r²SCAN+rVV10 gives a surface Ir atom (bonded to 9 Ir, and to As of the adsorbate; 0.1 Å above the adsorbate-free surface's top heavy atom) beside reacted AsH3 (split into As (on Ir) and 3 × H (on Ir)) on bare Ir(111) (coverage 0.98 per nm²) (remark: other products may be lower) a smallest bond length d(Ir–Ir) of 2.68 Å, a length of the longest iridium–iridium bond of 2.77 Å and a bond length between surface Ir and adsorbate As of 2.41 Å.